DFT results

When a F_O-Ca_Hf pair in monoclinic hafnia (charge 0, spin 1/2, on the O site with 3 Hf at a mean 2.08 Å, about C1 symmetry, nucleus: Hf with 7 O at 1.98 to 2.30 Å, 2.12 Å from the atom with the most spin) is calculated with r2SCAN on HSE06 geometries (remark: this charge is never the stable one; the isotropic part lacks core polarization), the isotropic hyperfine coupling constant of ¹⁷⁷Hf is -19.6 MHz and the axial part (A∥ − A_iso)/2 of the ¹⁷⁷Hf hyperfine tensor is 1.96 MHz.
When a C_O-Al_Zr pair in HZO (Pc, No. 7) (polar orthorhombic phase, Hf and Zr in alternate (001) planes, charge 0, spin 1/2, on the O site with 1 Hf and 2 Zr at a mean 2.11 Å, about C1 symmetry, nucleus: Hf with 7 O at 2.09 to 2.24 Å, 3.11 Å from the atom with the most spin) is calculated with HSE06 (remark: the isotropic part lacks core polarization), the isotropic hyperfine coupling constant of ¹⁷⁷Hf is 21.4 MHz and the axial part (A∥ − A_iso)/2 of the ¹⁷⁷Hf hyperfine tensor is 1.26 MHz.